DFT results

Calculations on an O atom (in CHO2; bonded to C, and to Hf of the surface; one of 2 alike) of reacted HCOOH (split into CHO2 (on Hf) and H (on O)) on clean (001) face of HfO₂ in the monoclinic phase (coverage = 0.95/nm2) with HSE06 ΔSCF on r2SCAN+rVV10 geometries (remark: its lab check passed, but had no case like this; the surface is metastable, as it has a lower form; other products may be lower) yield an O 1s binding energy (referenced to the vacuum level of the adsorbate-free surface, calibrated to one measured line) of 538.33 eV and an EB(O 1s) − EB(substrate O 1s) of 2.29 eV.